With r2SCAN+rVV10, we obtain for P substituting for S (next to 4 Zn) in HgZn2S2Se in R3m (1 in 8) (remark: doubtful: the moment doesn't fit the electron count, so bands are partly filled on this k-mesh) a net spin magnetization integrated over the cell of 0.555 μB and a largest atomic spin magnetic moment of 0.087 μB. Calculations on a substitutional manganese impurity at the gold site (Mn(Au)) in Co3AuN in Pm-3m (1 in 8) with DFT (PBEsol) yield a DOS within ~0.4 eV of EF of 1.051 states/eV per atom, a spin polarization around the Fermi energy of -59.75 %, a net spin magnetization integrated over the cell of 36.37 μB and a largest atomic spin magnetic moment of 3.520 μB. Calculations on Tl2ZrF6 in P-3m1 with DFT (r2SCAN) yield an average volume per atom of 17.2 A^3/atom. With DFT (r2SCAN), we obtain for Y25Sb5Se18Cl2 in C2 (close pair) (remark: doubtful: the reference from which the result counts may be unsound) a defect pairing energy (negative when pairing is favourable) of -0.188 eV. Calculations on the (110) surface of WAlO4 in C2/m (4.8 Å film) with HSE03 yield a valence band maximum below the vacuum level of 5.57 eV. Calculations on neutral antisite iridium on the lanthanum sublattice (Ir(La)) in LaIrSbO in P4/nmm (32-atom cell, from the pure elements) with optB88-vdW (remark: doubtful: it includes the strain energy of another functional's geometry) yield a defect formation energy of 6.91 eV. Calculations on Pb substituting for Mg (14-fold site) in Ba4Mg3Ag in P4/mmm (1 in 12) with TM (remark: doubtful: it includes the strain energy of another functional's geometry) yield a ΔE_sub of -1.20 eV. Calculations on As substituting for Si (5-fold site) in La2ScPd4Si3 in C222 (1 in 9) with hybrid DFT (HSE06) (remark: doubtful: it includes the strain energy of another functional's geometry) yield a ΔE_sub of -0.55 eV. With DFT (r2SCAN), we obtain for Ca8PtIn2 in C2/m a ΔHf of -0.47 eV per atom. With DFT (r2SCAN), we obtain for Nb4AlC2P in P-6m2 a ΔHf of -0.76 eV per atom. With DFT (r2SCAN), we obtain for MgTi (101) in P4/nmm (8.2 Å film) a WF of 3.60 eV. Calculations on In4AlP5 in I-4m2 with DFT (LDA) yield a hole effective mass mh* harmonically averaged over directions of 0.183 m₀, a GH of 35.69 GPa, a Young's modulus (Voigt–Reuss–Hill average) of 92.08 GPa, a C11 of 129.1 GPa and a C12 of 33.67 GPa. Calculations on Ti3Cu2O (001) in P4132 (6.6 Å film) with BEEF-vdW yield a DOS within ~0.2 eV of EF of 1.061 states/eV per atom. With hybrid DFT (HSE06), we obtain for Si substituting for Al (site 2 of 2) in InGaAl2P4 in I-4 (1 in 10) a calculated widest band gap in the vicinity of the Fermi level of 2.255 eV and a calculated E_LUMO − E_HOMO of 0.000 eV. With DFT (r2SCAN), we obtain for a substitutional iridium impurity at the titanium site (Ir(Ti)) in spinel TiS2 (1 in 16) a lattice constant a of 9.783 Å, a mean dopant–neighbour distance over the 6 closest atoms of 2.408 Å and a volumetric strain based on volume per atom of -0.837 %. With DFT (PBEsol), we obtain for Sn2GeSeTe2 in P3m1 a calculated widest band gap in the vicinity of the Fermi level of 0.212 eV and a calculated E_LUMO − E_HOMO of 0.212 eV. With DFT (PBEsol), we obtain for CoNi3 in I4/mmm an average volume per atom of 10.4 A^3/atom. With hybrid DFT (HSE06), we obtain for LaGa6 (101) in P4/nbm (9.4 Å film) a calculated Eg of 0.00 eV. Calculations on a neutral As vacancy (site 3 of 3) in Ga6AlAs7 in R3 (42-atom cell, from the pure elements) with DFT (PBEsol) yield a defect formation energy of 3.26 eV. Calculations on a neutral carbon interstitial (C(i)) in Si11C in P-4m2 (48-atom cell, Si-rich) with DFT (r2SCAN) yield a defect formation energy of 1.70 eV. With r2SCAN+D3(BJ), we obtain for a neutral N vacancy (next to 1 S and 1 V) in VS2N3Cl2 in P-1 (32-atom cell) a mean radial shift ⟨Δr⟩ of the defect's first neighbours (negative if inward) of -0.273 Å and a largest displacement of a host atom of 0.758 Å. Calculations on YGeS (101) in P4/nmm (10.3 Å film) with DFT (LDA) (remark: doubtful: it includes the strain energy of another functional's geometry) yield an E_surf of 1.06 J/m². With PBEsol+DMFT, we obtain for Ni3Cu in C2/m a largest paramagnetic-state d-shell local moment at long times of 0.315 μB, a maximum instantaneous local moment of a d shell of 1.023 μB and a quasi-particle mass in units of the bare band mass of 2.213. With DFT (LDA), we obtain for ScU3Re8 in P3m1 a magnetization M of 0.08 μ_B/atom. With hybrid DFT (HSE06), we obtain for the (100) surface of LaRhGeO in P4/nmm (4.1 Å film) (remark: doubtful: it includes the strain energy of another functional's geometry) an E_surf of 1.10 J/m². Calculations on a neutral F interstitial in Cd6Se5Te in Pmm2 (24-atom cell) with DFT (r2SCAN) yield a largest displacement of a host atom of 0.322 Å. Calculations on BaPt4Si4 in I4/m with optB88-vdW (remark: doubtful: it includes the strain energy of another functional's geometry) yield a ΔHf of -0.72 eV per atom. With rVV10, we obtain for Pd2Te3 in R-3m a DOS within ~0.4 eV of EF of 0.563 states/eV per atom. With DFT (PBEsol), we obtain for a substitutional cadmium impurity at the chromium site (Cd(Cr)) (8-fold site) in Cr4VTe8 in P-3m1 (1 in 8) a lattice constant a of 7.803 Å, a unit-cell parameter c of 6.090 Å, a mean dopant–neighbour distance over the 8 closest atoms of 2.954 Å and a volumetric strain based on volume per atom of 4.641 %. With r2SCAN+SOC, we obtain for a neutral magnesium vacancy defect (v(Mg)) (site 3 of 4) in Mg3Y2 in P4/mmm (40-atom cell, Y-rich) (remark: doubtful: it includes the strain energy of another functional's geometry) a defect formation energy of 1.16 eV. Calculations on a substitutional gold impurity at the aluminum site (Au(Al)) (site 1 of 2) in D022 TiAl3 (1 in 27) with BEEF-vdW yield a DOS within ~0.4 eV of EF of 0.539 states/eV per atom. Calculations on a substitutional gold impurity at the magnesium site (Au(Mg)) in zinc-blende MgTe (1 in 27) with mBEEF yield a net spin magnetization integrated over the cell of 0.999 μB and a largest atomic spin magnetic moment of 0.185 μB.